Pb2Cd2SSe3 (space group Cm), at 4.5 GPa | BEEF-vdW | hole mass (harmonic mean over directions) 0.462 m_e
WMoS3Se, sheet, -2% uniaxial strain in its plane, at right angles to a shortest lattice vector | DFT-r2SCAN | hole mass (harmonic mean over directions) 0.494 m_e | energy relative to the unstrained cell 5.156 meV/atom | uniaxial stress, positive in tension -2.810 N/m
C6H4Br2O2S (space group Pc, #7), (001)-plane biaxial strain: +2%, cell clamped out of plane | r²SCAN+D3(BJ)-ATM | hole mass (harmonic mean over directions) 8.092 m_e | energy relative to the unstrained cell 0.584 meV/atom | mean in-plane stress, positive in tension 0.325 GPa
C9H6FNO3S (space group P-1, #2) | r²SCAN+D3(BJ)-ATM (remark: doubtful) | hole mass (harmonic mean over directions) 3.983 m_e
Cl (space group Cmce), at 6 GPa | rev-vdW-DF2 (remark: doubtful) | hole mass (harmonic mean over directions) 0.607 m_e
Rb2CdZnF6 (space group Fm-3m, #225) | DFT-r2SCAN (remark: doubtful) | hole mass (harmonic mean over directions) 1.093 m_e
WSBr4 (tungsten thiotetrabromide) (space group P-1, #2), P = 0.5 GPa | r²SCAN+D3(BJ) (remark: doubtful) | hole mass (harmonic mean over directions) 1.603 m_e
HfZrO4 (space group P-4m2), +2.4% biaxial strain in the (001) plane | DFT-PBEsol (remark: doubtful) | hole mass (harmonic mean over directions) 1.347 m_e
WO3 (tungsten trioxide) (space group P-42_1m, #113), uniaxial strain ε = -1.6% along [001] | DFT-HSE06 (remark: doubtful) | hole mass (harmonic mean over directions) 1.607 m_e
HgPb4SSe4 (space group R3m, #160) | DFT-PBEsol | hole mass (harmonic mean over directions) 0.542 m_e
AlGaTa2O8 (space group Cm, #8) | DFT-r2SCAN (remark: doubtful: two programs disagree under PBEsol) | hole mass (harmonic mean over directions) 2.902 m_e
FeBiTe (space group P2_1/c, #14), same cell size and shape as FeSbTe | revTPSS | hole mass (harmonic mean over directions) 0.443 m_e
MgZn3Se2Te2 (space group P3m1, #156) | TASK | hole mass (harmonic mean over directions) 0.402 m_e
La2PbTiO6 (space group R3) | TASK (remark: doubtful) | hole mass (harmonic mean over directions) 1.702 m_e
Sn3SSe5 (space group Cm, #8) | r²SCAN+rVV10 (remark: doubtful) | hole mass (harmonic mean over directions) 0.463 m_e
MgCu2In2S5 (space group P1, #1), P1 atomic arrangement | DFT-r2SCAN | hole mass (harmonic mean over directions) 0.778 m_e | energy relative to the Cm order 19.68 meV/atom
LiAuAl2Se4 (space group I-42m) | DFT (LDA) (remark: doubtful) | hole mass (harmonic mean over directions) 0.825 m_e
CsRhSe2 (space group R-3m, #166) | DFT-PBEsol | hole mass (harmonic mean over directions) 0.861 m_e
MgCdZn2O4 (space group R3m, #160), +1% equibiaxial strain in (11-20) | DFT-r2SCAN | hole mass (harmonic mean over directions) 0.769 m_e | energy relative to the unstrained cell 1.539 meV/atom | mean in-plane stress, positive in tension 2.072 GPa
K2CuC2O6 (space group Fdd2, #43), P = 6 GPa | DFT-r2SCAN (remark: doubtful: the result may have an error that comes from the set-up or the analysis) | hole mass (harmonic mean over directions) 4.458 m_e
HgZn4S3Se2 (space group I-4m2) | DFT-r2SCAN | hole mass (harmonic mean over directions) 0.362 m_e
ordered Sc0.5Ga0.5N (space group P3m1, #156), P = 1.5 GPa | DFT (LDA) | hole mass (harmonic mean over directions) 2.336 m_e
Cu6Si2O7 (space group C2/m) | DFT-r2SCAN | hole mass (harmonic mean over directions) 3.117 m_e
SiS2 (space group P6322) | BLYP | hole mass (harmonic mean over directions) 0.918 m_e
Cs4Ca2Cl4IBr3 (space group Amm2, #38) | DFT (LDA) (remark: doubtful) | hole mass (harmonic mean over directions) 1.691 m_e
Au3NO3Se (space group R3c, #161) | vdW-DF-cx | hole mass (harmonic mean over directions) 1.049 m_e
Ag4Cd2SnGeS8 (space group Pm), at 3 GPa | DFT-PBEsol | hole mass (harmonic mean over directions) 0.261 m_e
C2N2S2Se (space group Pnma), +3.6% biaxial strain in the (001) plane | r²SCAN+D3(BJ)-ATM | hole mass (harmonic mean over directions) 2.607 m_e | energy relative to the unstrained cell 2.614 meV/atom | mean in-plane stress, positive in tension 0.593 GPa
C5H3At2N (space group Fmm2, #42) | r²SCAN+rVV10 | hole mass (harmonic mean over directions) 0.906 m_e
Ba3ZrTi2O9 (space group Amm2, #38), P = 12 GPa | DFT-PBEsol (remark: doubtful) | hole mass (harmonic mean over directions) 1.192 m_e
PbSnS2 (space group Amm2), +1% biaxial strain in the (001) plane | TASK | hole mass (harmonic mean over directions) 0.243 m_e
PbFCl-type bismuth oxybromide, -4.5% equibiaxial strain in (001) | DFT (LDA) (remark: doubtful) | hole mass (harmonic mean over directions) 1.388 m_e